DFT results

Task: estimate the rev-vdW-DF2 result for CH3CNC on Ru(0001).
Answer: net atoms-in-molecules (AIM) charge of the adsorbate -0.80 e, ΔWF on adsorption, 1.02 nm² per adsorbate -0.29 eV and highest harmonic wavenumber of the adsorbate 3007 cm⁻¹

Task: estimate the rev-vdW-DF2 result for MoO(OH)I2 on Mo(321) (remark: a bond is so stretched that an adsorbate may be little more than its pieces; some starts fell apart, so it may be short-lived).
Answer: net atoms-in-molecules (AIM) charge of the adsorbate -1.69 e, ΔWF on adsorption, 1.11 nm² per adsorbate -0.03 eV and highest harmonic wavenumber of the adsorbate 3490 cm⁻¹